Computed values

[RPBE on rescaled r2SCAN geometries] IrAl (space group Pm-3m), F trapped at a vacancy of Ir, F next to 6 Al, including the vacancy's formation, F taken from HF with release of H2, removed Ir referred to the pure element (remark: not checked against measurements; the real crystal is probably full of vacancies, unlike this ideal one): E_sol (no ZPE) = 2.03 eV, heat of solution with the ZPE correction calculated in r2SCAN = 1.96 eV
[DFT-PBEsol] SiO2 (space group P3121), α-quartz structure, in hydrostatic tension: hydrostatic stress σ_h (tension positive) at 4% average linear strain = 5.32 GPa, hydrostatic stress σ_h (tension positive) at 6% average linear strain = 11.7 GPa, hydrostatic stress σ_h (tension positive) at 8% average linear strain = 16.9 GPa, hydrostatic stress σ_h (tension positive) at 10% average linear strain = 21.1 GPa, hydrostatic stress σ_h (tension positive) at 12% average linear strain = 24.3 GPa, hydrostatic stress σ_h (tension positive) at 14% average linear strain = 26.6 GPa
[a collision-limit estimate on r2SCAN-D4//PBE0-D3(BJ) with Lindemann falloff] gas-phase reaction IrH(CO)4 → IrH(CO)3 + CO (remark: not checked against measurements): log10(k_max / s⁻¹) at 300 °C in 100 Pa N2, with k_max an upper bound on the rate constant = 4.2
[TASK on r2SCAN geometries] SiC (space group P63mc), (0001) stacking fault (4,1), 4H polytype, Zhdanov numbers counted towards the Si face, repeated every 53 Å (remark: not checked against measurements): theoretical decrease in band gap = 0.474 eV, ΔE_v relative to the perfect crystal = 0.001 eV, conduction-band-edge shift with respect to the defect-free crystal, ΔE_CBM = -0.473 eV
[transition-state theory on r2SCAN+rVV10] hydrogen-terminated germanium (110) with one Ge-H bond per top-layer atom, etch step (*Ge)(*GeH)2GeH + NH3(g) → (*Ge)(*GeH)GeH(NH2) + *GeH2 (NH3 breaking the Ge-Ge chain bond), 1.36 nm² cell (remark: this method missed its lab check on barriers): common logarithm of the rate in s⁻¹ per empty site for crossing the barrier from the gas at 1 Torr and 25 °C = -25.6, common logarithm of the rate in s⁻¹ per empty site for crossing the barrier from the gas at 1 Torr and 250 °C = -13.6, common logarithm of the rate in s⁻¹ per empty site for crossing the barrier from the gas at 1 Torr and 600 °C = -7.1, log base 10 of the per-second reaction rate constant of the adsorbed species at 25 °C = -19.2
[HSE06 (relaxed in HSE06)] oxygen vacancy in amorphous Ga–Zn–O (Ga:Zn = 2:1) (remark: a learned potential made the glass; not checked against measurements; in r2SCAN it would probably ionise first at most sites; a larger cell would probably lower r2SCAN's barrier at some sites): σ of the lowest one-hop vacancy barrier over sites, charge 0 = 0.59 eV
[ωB97M-V/SMD//B3LYP-D4] the aqueous cleavage of the Si-N bond of Si(NHSiH3)2(OH)-NHSiH3 (a cluster model of silicon nitride) by HF with HCl, 3 further explicit waters, etchant at 1 mol/L, its parts already together, associative path (remark: this method missed its lab check; in ωB97M-V/SMD it lies below a neighboring minimum, so is no barrier from that side): Gibbs free energy of the second transition state (H transfer) relative to the separated reactants at 25 °C = -17.5 kJ mol⁻¹
[harmonic transition-state theory on rev-vdW-DF2] the reaction Ru(tmm)(CO)3* → Ru(CH2C(CH)CH2)(CO)3* + H* on Ru(0001) precovered with 10.1 H per nm², 1.59 nm² cell, tmm: trimethylenemethane (remark: this method missed its lab check on clean surfaces' barriers; the search may have missed a lower arrangement of the layer; may be too fast, as any rise to the separated fragments isn't counted): log10(s_r) at 300 °C, with s_r the reactive sticking coefficient without blocking by the layer = 0.0
[PBE0-D3(BJ)] the gas-phase reaction SnH2(C2H4) → SnH2 + C2H4 (remark: not checked against measurements): BDE_298 = 65.1 kJ mol⁻¹, ΔrS(298 K, 1 bar) = 133 J/(mol K)
[PBE0-D3(BJ)/SMD//B3LYP-D4] HBr + Ti(OH)3(NHTi(OH)3) → Ti(OH)3(NH2) + TiBr(OH)3 (in water), undissociated molecules at 1 mol/L in pure water, no explicit solvent (remark: checked against only a few measurements): Gibbs free energy of reaction at 25 °C = -113.4 kJ mol⁻¹
[PBE0-D3(BJ)//ωB97X-D3(BJ)] gas-phase dissociation Mo(C4H6)(CO) → Mo(CO) + 1,3-C4H6, ligand: butadiene (remark: not checked against measurements): bond dissociation energy D_0 = 2.85 eV
[RPBE//rev-vdW-DF2] loss of one H atom from adsorbed BH3 to the Rh(211) surface, leaving BH2* and H*: intrinsic activation energy of the surface step, from the adsorbed reactant = 0.15 eV, E_TS relative to the gas-phase reactant = -2.00 eV
[HSE06-D3//r2SCAN+rVV10] butanal adsorbed on amorphous Si3N4 with 4.3 NH2 and 4.3 NH per nm², coverage 0.86 per nm², intact (remark: not checked against measurements; one small patch, and a learned potential made the glass; the surface is metastable, as it has a lower form; at best metastable, as a reacted form is lower in r2SCAN+rVV10): adsorption energy (negative if bound) = -0.83 eV
[DFT-HSE06] ferroelectric SrBi2Ta2O9, substitutional K impurity at the Bi site (remark: the carriers may be the host's own; a charge may not be stable; the host's gap is unsure): (+3/+2) thermodynamic transition level above the valence band edge = 0.65 eV, (+3/+2) thermodynamic transition level below the conduction band edge = 3.14 eV
[DFT-r2SCAN] amorphous MgAl2O4 with one added Cu atom, Fermi level at mid-gap (remark: not checked against measurements; a learned potential made the glass): charge state with the lowest formation energy = 1 e
[r2SCAN+SOC + Boltzmann transport with a constant mean free path] NaPt3B (space group P6/mmm), r2SCAN structure (remark: the same calculation in r2SCAN missed its lab check; a component's sign depends on the scattering that is assumed): ordinary low-field Hall coefficient R_H for B ∥ a at 295 K (negative for electrons) = -1.40 ×10⁻¹⁰ m³/C, ordinary Hall resistivity per unit field ρ_H/B at 295 K for weak B along c (negative for electron-like conduction) = 1.59 ×10⁻¹⁰ m³/C, ordinary Hall effect (OHE) coefficient averaged over orientations at 295 K (weak field, negative for electrons) = -0.404 ×10⁻¹⁰ m³/C
[LC-ωPBE] near-interface Si dangling bond (back bonds: 2 Si, 1 O) in Al2O3 on Si(001), 0.6 Å into the Si from interface 1, the upper (001) face of Si against Al2O3, total charge 0, reaction: Si• + HF → Si-F + H (remark: one path at one site in one model; the released atom ends up bonded, not free; not checked against measurements): IS energy referenced to the separated reactants, neutral dangling bond and gas-phase HF = -0.48 eV, final-state energy relative to the isolated neutral dangling bond and gas-phase HF = -0.73 eV, reaction energy at infinite separation of reactants and products = -0.01 eV
[PBE0-D3(BJ)] gaseous [InMe2(SH)]2: R(In-C), central atom-ligand = 2.147 angstrom, R(In-S), central atom-ligand = 2.623 angstrom, intrinsic atomic orbital charge on the central In = 0.83 e, Bader partial charge on the In centre = 1.27 e, through-space distance between the two central atoms = 3.627 angstrom
[DFT-r2SCAN] α-Al2O3 (space group R-3c), interstitial Ta (remark: the spin is unsure; a lower state may be missing; the guest may have taken a host atom's site): unpaired electron number in the q = +5 state = 0.0, unpaired electron number in the q = +4 state = 1, on-site magnetic moment of Ta in the +4 charge state, integrated over the PAW sphere = 0.74 μB
[PBE0-D3(BJ)//ωB97X-D3(BJ)] gas-phase dissociative electron attachment e⁻ + TaF5(NHMe2) → TaF5⁻ + HNMe2 (remark: not checked against measurements): thermochemical onset at 0 K = 0.33 eV
[optB86b-vdW on r2SCAN geometries] Ti5Si3 (space group P63/mcm), vacancy-assisted Ag migration, on Ti's site, paired with a vacancy of Ti, rich limits set by the pure elements or spontaneous vacancies, ignoring other compounds (remark: the same calculation in r2SCAN missed its lab check; diffusion in real samples may be far faster): activation energy of diffusion with equilibrium vacancies, Ti-rich = 5.29 eV, activation energy of diffusion with equilibrium vacancies, Si-rich = 4.05 eV
[ωB97M-V/SMD//B3LYP-D4 with no outer waters] [Sc(HPO4)(H2O)5]⁺(aq), pentagonal bipyramidal, singlet, ligand bound by 2 phosphoryl O, protonated at phosphoryl O; ligand, in any protonation state: phosphate: IAO charge on Sc = 1.42 e, Σq_IAO over the HPO4 ligand = -1.37 e, IAO group charge averaged over the water ligands = 0.19 e, most positive IAO partial charge among the hydrogen atoms = 0.445 e
[rev-vdW-DF2] Mo(111) surface reaction step Al(CH3)2(s) + MoO2Br2(s) → Al(CH3)2Br(s) + MoO2Br(s), with (s) denoting an adsorbed surface species (remark: the barrier may be too low, as DFT didn't follow the whole path): TS Mo···Br distance (bond cleavage) = 3.49 angstrom, Al-Br bond length in the transition state (forming bond) = 2.95 angstrom, magnitude of the TS imaginary frequency with the slab atoms held fixed = 42 cm^-1, Bader charge on the adsorbate in the transition state (net) = -1.83 e, change in forward activation energy on including zero-point energy = 0.01 eV
[DFT-PBEsol] (Sc, Nb) co-doped SrTiO3 perovskite (1 Sc and 1 Nb on Ti sites per 8 f.u.), lowest arrangement found, stress-free, space group P1, pseudocubic axes a ≤ b ≤ c (remark: not checked against measurements; functionals give different space groups): unit-cell edge length a = 3.924 angstrom, unit-cell edge length b = 3.925 angstrom, lattice parameter c = 3.926 angstrom, cell volume per formula unit = 60.47 Å^3, average inter-octahedral bond angle at the shared anions = 167.3 °, largest absolute difference between a cell angle and 90° = 0.2 °